Computed values

NaGdSe2 [R-3m, no. 166] was studied in HSE06, where its theoretical minimum vertical gap between the valence and conduction bands equals 2.71 eV and its theoretical band gap in the presence of spin-orbit coupling equals 2.58 eV.